First-principles data

Calculations on TiNi (Immm) with DFT-PBEsol yield a theoretical electronic band gap of 0.0 eV. In experiments on TiNi (phase not stated), the band gap is 0 eV (metallic, no gap).
Calculations on a (10-11) film of Au3SnBi3 (about 14 Å thick (on the ordered crystal's own axes), with Pb for the outermost Bi) with HSEsol yield a theoretical electronic band gap of 0.0 eV.